Computed values

compound; system; method; remark; log10(k_des/s⁻¹) at 200 °C; log10(k_des/s⁻¹) at 300 °C; log10(k_des/s⁻¹) at 400 °C
1,3-cyclohexadiene adsorbed on Mo(110); chd: 1,3-cyclohexadiene; detailed balance with unit sticking on r²SCAN+rVV10//rev-vdW-DF2; the same calculation in rev-vdW-DF2 missed its lab check on binding energies; -14.8; -9.1; -5.1
SiF3N(CH3)2 adsorbed on the (110) facet of tetragonal-phase MoSi2 terminated by molybdenum and silicon; -; detailed balance with unit sticking on optB88-vdW//rev-vdW-DF2; the same calculation in rev-vdW-DF2 missed its lab check on binding energies; 10.3; 11.6; 12.5
CH3C(CH2)OH adsorbed on Ru/Si-terminated CsCl-type RuSi(110); -; detailed balance with unit sticking on optB88-vdW//rev-vdW-DF2; the same calculation in rev-vdW-DF2 missed its lab check on binding energies; 7.8; 9.3; 10.4
AlH(CH3)Cl adsorbed on Al-terminated θ-CuAl2(001); -; detailed balance with unit sticking on optB88-vdW//rev-vdW-DF2; the same calculation in rev-vdW-DF2 missed its lab check on binding energies; -0.7; 2.5; 4.6
CO2 adsorbed on Ru(0001); -; detailed balance with unit sticking on r²SCAN+rVV10//rev-vdW-DF2; the same calculation in rev-vdW-DF2 missed its lab check on binding energies; 8.4; 9.7; 10.6
AlBr/γ-TiAl(110) (Al-terminated); -; detailed balance with unit sticking on RPBE//rev-vdW-DF2; the same calculation in rev-vdW-DF2 missed its lab check on binding energies; -5.1; -1.5; 1.0
SiH3Cl adsorbed on the (131) surface of C54-phase TiSi2 with mixed Si/Ti termination (lattice parameters a < b < c); -; detailed balance with unit sticking on rev-vdW-DF2; "this method missed its lab check on binding energies; some starts fell apart, so it may be short-lived"; -0.1; 2.8; 4.7
SiH2I2/NiSi(111) with mixed Ni/Si termination; -; detailed balance with unit sticking on optB88-vdW//rev-vdW-DF2; "the same calculation in rev-vdW-DF2 missed its lab check on binding energies; some starts fell apart, so it may be short-lived"; 9.3; 10.5; 11.3
cyclo[CH2CH2CH2CHCH] adsorbed on Rh(211); -; detailed balance with unit sticking on RPBE//rev-vdW-DF2; the same calculation in rev-vdW-DF2 missed its lab check on binding energies; 10.2; 11.4; 12.2
AlFI2 adsorbed on Al-terminated Al3Ta(110); -; detailed balance with unit sticking on r²SCAN+rVV10//rev-vdW-DF2; the same calculation in rev-vdW-DF2 missed its lab check on binding energies; -11.8; -6.7; -3.2
tmeda adsorbed on Co(0001); tmeda: tetramethylethylenediamine; detailed balance with unit sticking on rev-vdW-DF2; this method missed its lab check on binding energies; 4.3; 6.9; 8.6
CH3CH2CH2CH3 adsorbed on the Ir(111) surface; -; detailed balance with unit sticking on rev-vdW-DF2; this method missed its lab check on binding energies; 10.3; 11.2; 11.8
Al(CH3)ClI adsorbed on Al/Sc-terminated Al3Sc(111); -; detailed balance with unit sticking on rev-vdW-DF2; "this method missed its lab check on binding energies; some starts fell apart, so it may be short-lived"; -4.0; -0.4; 2.2